Computed values

## In6Au5CuCo3 [Cm], widely separated impurity pair
DFT (PBEsol) results
shortest Cu–Cu distance: 4.981 Å

## Ga2Pt11CuMg2 [Cm], dopants close together
DFT (r2SCAN) results
shortest Cu–Cu distance: 2.724 Å

## CuMg7Si4 [P-1], dopants close together
DFT (r2SCAN) results
shortest Cu–Cu distance: 2.736 Å